PBEsol predicts that ordered Cs$_{0.5}$K$_{0.5}$ZnSb$_{0.75}$P$_{0.25}$ (Cm) has an energy of mixing from CsKZn2Sb2 and CsKZn2P2 in the P-3m1 structure of 24.81 meV/atom.